DFT results

a 6-atom Mg cluster on Pt(111), lowest form found, unreacted with the surface by RPBE (remark: the same calculation in r2SCAN+rVV10 missed its lab check; a larger cell may hold a lower, longer shape) -> binding energy per atom against isolated adatoms (positive if bound) -0.27 eV, energy to detach one atom as an isolated adatom -0.40 eV, energy per atom relative to the bulk metal -1.06 eV, binding energy per atom against free atoms (positive if bound) 2.39 eV, energy to split into adsorbed clusters of 4 and 2 atoms -0.53 eV, energy to split into adsorbed clusters of 3 and 3 atoms -0.76 eV
Mn_3 cluster on the bare buckled-dimer Si(100) surface in its p(2×2) cell, lowest form found, unreacted with the surface by rev-vdW-DF2 (remark: the same calculation in r2SCAN+rVV10 missed its lab check; an atom lies within the surface; the intact adatom is only metastable; the flat form isn't level) -> binding energy per atom against isolated adatoms (positive if bound) 0.15 eV
cluster of 4 Nb atoms on the clean β-Si3N4(0001) surface, lowest form found, unreacted with the surface by r²SCAN+rVV10 (remark: this method missed its lab check; an atom lies within the surface; rests on an intact structure that is metastable against reacting with the surface; the surface is metastable, as it has a lower form) -> binding energy per atom against isolated adatoms (positive if bound) -0.32 eV, energy to detach one atom as an isolated adatom 0.07 eV
a 2-atom Sn cluster on α-cristobalite SiO2(101) with 2.4 OSiMe3 and 2.4 OH per nm², lowest form found, unreacted with the surface by rev-vdW-DF2 (remark: the same calculation in r2SCAN+rVV10 missed its lab check; an atom lies within the surface; may include a change of the surface itself; includes the cost of raising sunken adatoms to the surface) -> binding energy per atom against isolated adatoms (positive if bound) 0.95 eV, energy to detach one atom as an isolated adatom 1.91 eV
5-atom niobium cluster on the (0001) surface of titanium, lowest form found, unreacted with the surface by RPBE (remark: the same calculation in r2SCAN+rVV10 missed its lab check; the slab's magnetism may be an artefact) -> binding energy per atom against isolated adatoms (positive if bound) 0.80 eV, energy to detach one atom as an isolated adatom 0.86 eV, energy per atom relative to the bulk metal 0.63 eV, binding energy per atom against free atoms (positive if bound) 5.75 eV, energy to split into adsorbed clusters of 3 and 2 atoms 0.84 eV
cluster of 3 Nb atoms on Mo(110) precovered with 0.5 ML of O at threefold sites in a (2×1) pattern, lowest form found, including any reaction with the surface by r²SCAN+rVV10 (remark: this method missed its lab check; it reacts with the surface, and a lower structure may well be missing) -> binding energy per atom against isolated adatoms (positive if bound) 1.33 eV, energy per atom relative to the bulk metal -0.06 eV, binding energy per atom against free atoms (positive if bound) 6.82 eV
a 4-atom Re cluster on bare MgO(100), lowest form found, unreacted with the surface by rev-vdW-DF2 (remark: the same calculation in r2SCAN+rVV10 missed its lab check) -> binding energy per atom against isolated adatoms (positive if bound) 3.31 eV, energy to detach one atom as an isolated adatom 5.16 eV, energy per atom relative to the bulk metal 3.82 eV, binding energy per atom against free atoms (positive if bound) 4.26 eV, energy to split into adsorbed clusters of 2 and 2 atoms 5.12 eV
Al_4/GaN(10-10) (clean surface), lowest form found, unreacted with the surface by rev-vdW-DF2 (remark: the same calculation in r2SCAN+rVV10 missed its lab check; the intact adatom is only metastable; the program warned about an electronic state) -> binding energy per atom against isolated adatoms (positive if bound) 0.54 eV, energy to detach one atom as an isolated adatom 1.00 eV
supported Sb_3 cluster on a single layer of MoSe2, lowest form found, unreacted with the surface by DFT (PBEsol) (remark: the same calculation in r2SCAN+rVV10 missed its lab check; a much lower form may have been missed) -> binding energy per atom against isolated adatoms (positive if bound) 1.87 eV, energy to detach one atom as an isolated adatom 2.57 eV, binding energy per atom against free atoms (positive if bound) 2.20 eV
Nb_5/RuAl(110) (clean surface), lowest form found, unreacted with the surface by DFT (PBEsol) (remark: the same calculation in r2SCAN+rVV10 missed its lab check) -> binding energy per atom against isolated adatoms (positive if bound) 0.00 eV, energy to detach one atom as an isolated adatom 0.28 eV, energy per atom relative to the bulk metal 0.45 eV, energy to split into adsorbed clusters of 3 and 2 atoms 0.92 eV
Pt_2 on clean rutile TiO2(110), lowest form found, unreacted with the surface by HSE06+D3(BJ)//r²SCAN+rVV10 (remark: the same calculation in r2SCAN+rVV10 missed its lab check; depends on the slab's thickness) -> binding energy per atom against isolated adatoms (positive if bound) 0.78 eV, energy to detach one atom as an isolated adatom 1.55 eV, binding energy per atom against free atoms (positive if bound) 3.05 eV
a 3-atom Zn cluster on hydroxylated monoclinic HfO2(-111), with 2.3 terminal OH and 2.3 bridging OH per nm², lowest form found, unreacted with the surface by DFT (PBEsol) (remark: the same calculation in r2SCAN+rVV10 missed its lab check) -> binding energy per atom against isolated adatoms (positive if bound) 0.11 eV, energy to detach one atom as an isolated adatom 0.20 eV, energy per atom relative to the bulk metal 1.15 eV, binding energy per atom against free atoms (positive if bound) 0.43 eV
Mn_5 adsorbed on pristine CoSi2(111) with an outermost Si-Co-Si trilayer, lowest form found, unreacted with the surface by RPBE (remark: the same calculation in r2SCAN+rVV10 missed its lab check; the flat form isn't level) -> binding energy per atom against isolated adatoms (positive if bound) -0.67 eV, energy to detach one atom as an isolated adatom -1.49 eV, binding energy per atom against free atoms (positive if bound) 3.26 eV
a 6-atom Fe cluster on bare NiAl(110), lowest form found, unreacted with the surface by r²SCAN+rVV10 (remark: this method missed its lab check) -> binding energy per atom against isolated adatoms (positive if bound) 0.34 eV, energy to detach one atom as an isolated adatom 0.58 eV, energy per atom relative to the bulk metal 0.99 eV, binding energy per atom against free atoms (positive if bound) 3.89 eV, energy to split into adsorbed clusters of 4 and 2 atoms 1.05 eV, energy to split into adsorbed clusters of 3 and 3 atoms 0.98 eV
Nb_5 on ML 1T-HfS2, lowest form found, unreacted with the surface by r²SCAN+rVV10 (remark: this method missed its lab check) -> binding energy per atom against isolated adatoms (positive if bound) 0.36 eV, energy per atom relative to the bulk metal 1.94 eV, binding energy per atom against free atoms (positive if bound) 4.82 eV
Zn6/MoS2 monolayer, freestanding, with 1 in 16 top S atoms vacant, lowest form found, unreacted with the surface by rev-vdW-DF2 (remark: the same calculation in r2SCAN+rVV10 missed its lab check; each separated part has a vacancy of its own; a larger cell may hold a lower, longer shape) -> binding energy per atom against isolated adatoms (positive if bound) -0.02 eV, energy to detach one atom as an isolated adatom -0.49 eV, energy to split into adsorbed clusters of 4 and 2 atoms -0.62 eV, energy to split into adsorbed clusters of 3 and 3 atoms -0.73 eV
Mo_4/m-WO3(001) (clean surface), lowest form found, unreacted with the surface by r²SCAN+rVV10 (remark: this method missed its lab check; an atom lies within the surface; rests on an intact structure that is metastable against reacting with the surface) -> binding energy per atom against isolated adatoms (positive if bound) -0.34 eV
Sb 2-atom cluster supported on TiN(111) with a complete NH layer occupying the next layer of N sites, lowest form found, unreacted with the surface by r²SCAN+rVV10 (remark: this method missed its lab check; the intact adatom is only metastable; an idealized termination) -> binding energy per atom against isolated adatoms (positive if bound) 1.18 eV, energy to detach one atom as an isolated adatom 2.35 eV
a 5-atom Rh cluster on bare wurtzite ZnO(10-10), lowest form found, unreacted with the surface by DFT (PBEsol) (remark: the same calculation in r2SCAN+rVV10 missed its lab check; the intact adatom is only metastable; the flat form isn't level) -> binding energy per atom against isolated adatoms (positive if bound) 1.76 eV, energy to detach one atom as an isolated adatom 2.59 eV
3-atom rhenium cluster on the (100) surface of copper, lowest form found, unreacted with the surface by DFT (PBEsol) (remark: the same calculation in r2SCAN+rVV10 missed its lab check) -> binding energy per atom against isolated adatoms (positive if bound) 1.88 eV, energy to detach one atom as an isolated adatom 2.47 eV, energy per atom relative to the bulk metal 2.95 eV, binding energy per atom against free atoms (positive if bound) 5.83 eV
a 5-atom Nb cluster on Ru(0001), with a full layer of H in fcc hollows, lowest form found, unreacted with the surface by RPBE (remark: the same calculation in r2SCAN+rVV10 missed its lab check; a larger cell may hold a lower, longer shape; rests on an intact structure that is metastable against reacting with the surface) -> binding energy per atom against isolated adatoms (positive if bound) 0.22 eV, energy to detach one atom as an isolated adatom 0.21 eV, energy per atom relative to the bulk metal 1.41 eV, binding energy per atom against free atoms (positive if bound) 4.98 eV, energy to split into adsorbed clusters of 3 and 2 atoms 1.28 eV
Co_6/m-ZrO2(-111) (clean surface), lowest form found, unreacted with the surface by r²SCAN+rVV10 (remark: this method missed its lab check; rests on an intact structure that is metastable against reacting with the surface) -> binding energy per atom against isolated adatoms (positive if bound) 1.24 eV, energy to detach one atom as an isolated adatom 1.83 eV
a 2-atom Co cluster on bare α-MoO3(010), lowest form found, unreacted with the surface by r²SCAN+rVV10 (remark: this method missed its lab check; an atom lies within the surface; may include a change of the surface itself; includes the cost of raising sunken adatoms to the surface) -> binding energy per atom against isolated adatoms (positive if bound) -0.51 eV, energy to detach one atom as an isolated adatom -1.02 eV
Sb_6/RuO2(110) (clean surface), lowest form found, unreacted with the surface by DFT (PBEsol) (remark: the same calculation in r2SCAN+rVV10 missed its lab check; a larger cell may hold a lower, longer shape; the slab's magnetism may be an artefact) -> binding energy per atom against isolated adatoms (positive if bound) 0.46 eV, energy to detach one atom as an isolated adatom 0.61 eV, binding energy per atom against free atoms (positive if bound) 3.58 eV, energy to split into adsorbed clusters of 4 and 2 atoms 0.28 eV, energy to split into adsorbed clusters of 3 and 3 atoms 0.28 eV